DFT results

the (112̄0) hexagonal ScAuGe surface (P6₃mc) (film 6.5 angstroms in thickness) was studied in SevenNet-0 (machine-learned potential), where its surface energy per unit area equals 0.85 J m-2.
the (010) monoclinic InGaAlP₃ surface (Cm) (film 7.9 angstroms in thickness) was studied in r2SCAN, where its surface energy per unit area equals 0.86 J m-2.
Within PET-MAD-S 1.6 (machine-learned potential), the (110) surface of zinc-blende GaBi (F-43m) (4.6 Å film) is found to have a surface energy per unit area of 0.34 J m-2.
The (010) surface of Sc2GaN3 (Immm) (4.5 Å film) was studied in SevenNet-0 (machine-learned potential), where its surface energy per unit area equals 0.93 J m-2.
The (100) surface of B3NP2 (Imm2) (4.5 Å film) was studied in SCAN (remark: doubtful: it includes the strain energy of another functional's geometry), where its surface energy per unit area equals 1.59 J m-2.
Within rigid-ion Morse (force field), the (010) surface of Mg4ZnO5 (Immm) (6.3 Å film) is found to have a surface energy per unit area of 1.09 J m-2.
the (101) tetragonal Bi₂O₂Te surface (I4/mmm) (film 11.3 angstroms in thickness) was studied in PBEsol, where its surface energy per unit area equals 0.54 J m-2.
the (0001) hexagonal Na₃Bi surface (P6₃/mmc) (film 9.6 angstroms in thickness) was studied in LDA, where its surface energy per unit area equals 0.35 J m-2.
the (101) tetragonal AgAu surface (P4/mmm) (film 14.1 angstroms in thickness) was studied in PBE (remark: doubtful: it includes the strain energy of another functional's geometry), where its surface energy per unit area equals 0.74 J m-2.
Within PBE, the (112̄0) hexagonal CoFe surface (P6̄m2) (film 7.5 angstroms in thickness) is found to have a surface energy per unit area of 2.01 J m-2.
Within r2SCAN+SOC, the (112̄0) trigonal CuInO₂ surface (P3m1) (film 5.1 angstroms in thickness) (remark: doubtful: it includes the strain energy of another functional's geometry) is found to have a surface energy per unit area of 0.81 J m-2.
Within PBE, the (112̄0) rhombohedral PbSnSeTe surface (R3m) (film 6.6 angstroms in thickness) (remark: doubtful: it includes the strain energy of another functional's geometry) is found to have a surface energy per unit area of 0.35 J m-2.
the (101̄0) rhombohedral ordered Hf₀.₅Zr₀.₅C surface (R3̄m) (film 3.8 angstroms in thickness) was studied in PBE, where its surface energy per unit area equals 2.72 J m-2.
the (001) monoclinic ScAlO₃ surface (C2/m) (film 11.5 angstroms in thickness) was studied in PBEsol (remark: doubtful: it includes the strain energy of another functional's geometry), where its surface energy per unit area equals 1.68 J m-2.
the (001) ullmannite-type PdSbS surface (film 9.4 angstroms in thickness) was studied in r2SCAN+rVV10 (remark: doubtful: it includes the strain energy of another functional's geometry), where its surface energy per unit area equals 0.72 J m-2.
The (110) surface of RbCl (Pm-3m) (16.5 Å film) was studied in PBE+D3(BJ) (remark: doubtful: it includes the strain energy of another functional's geometry), where its surface energy per unit area equals 0.30 J m-2.
Within PBEsol, the (001) cotunnite-type SrH₂ surface (film 18.0 angstroms in thickness) is found to have a surface energy per unit area of 0.62 J m-2.
the (100) orthorhombic ordered Ta₀.₅Nb₀.₅N surface (Imm2) (film 5.9 angstroms in thickness) was studied in PBE (remark: doubtful: it includes the strain energy of another functional's geometry), where its surface energy per unit area equals 3.12 J m-2.
Within PBEsol, the (100) tetragonal CaCoNiAs₂ surface (I4̄m2) (film 4.0 angstroms in thickness) is found to have a surface energy per unit area of 1.03 J m-2.
the (010) monoclinic ordered Hf₀.₅Ti₀.₅Si₀.₅Ge₀.₅ surface (Pm) (film 9.2 angstroms in thickness) was studied in PBEsol, where its surface energy per unit area equals 1.84 J m-2.
the (112̄0) rhombohedral BaTiNi₂Sb₂ surface (R3m) (film 8.5 angstroms in thickness) was studied in PBE (remark: doubtful: it includes the strain energy of another functional's geometry), where its surface energy per unit area equals 0.87 J m-2.
Within vdW-DF-cx, the (010) orthorhombic TaW₂Mo₃ surface (Cmm2) (film 9.0 angstroms in thickness) (remark: doubtful: it includes the strain energy of another functional's geometry) is found to have a surface energy per unit area of 3.47 J m-2.
Within PBE, the (100) surface of rutile HfO2 (P42/mnm) (9.7 Å film) is found to have a surface energy per unit area of 1.22 J m-2.
Within PET-OMAD-S (machine-learned potential), the (11-20) surface of CuPt-ordered GaAlAs2 (R3m) (4.0 Å film) is found to have a surface energy per unit area of 0.62 J m-2.